## LiCaF3 (R-3c)
PBE results
formation energy: -3.48 eV/atom

## PdGeI6 (R3)
rev-vdW-DF2 results
ρ: 5.65 g/cm^3
ΔE vs. competing phases: 38 meV atom⁻¹